First-principles data

## NbSi2 [P6222], Co migration by the vacancy mechanism, on Nb's site, paired with a vacancy of Nb
r²SCAN results
Bader charge of Co in the lowest-energy configuration: -0.14 e
magnetic moment of Co in the lowest-energy state: 0.25 μB
relaxation volume in the lowest-energy state: -12.9 Å³
nearest cobalt-silicon separation in the lowest-energy state: 2.49 Å
nearest cobalt-niobium separation in the lowest-energy state: 3.17 Å

## MoSi2 [I4/mmm, No. 139], Co diffusion by exchange with a vacancy, replacing silicon, with a silicon-site vacancy as its partner
r²SCAN results
Bader charge of Co in the lowest-energy configuration: 0.13 e
magnetic moment of Co in the lowest-energy state: 1.72 μB
relaxation volume in the lowest-energy state: -1.7 Å³
nearest cobalt-molybdenum separation in the lowest-energy state: 2.45 Å
nearest cobalt-silicon separation in the lowest-energy state: 2.51 Å

## pristine Co(0001), surface Co atom (bonded to 9 Co, and to I of the adsorbate; level with the adsorbate-free surface's top heavy atom; one of 7 alike) beside intact adsorbed HfI4, 1.19 nm⁻² coverage
r2SCAN on r2SCAN+rVV10 geometries results
ground-state q_Bader(Co): 0.03 e
Co Bader charge (core-hole state, incl. hole charge): -0.07 e
spin magnetic moment localised on the cobalt site in the ground state (GS): 1.84 μB
on-site spin magnetic moment μs of Co (XPS final state, with core hole): 0.50 μB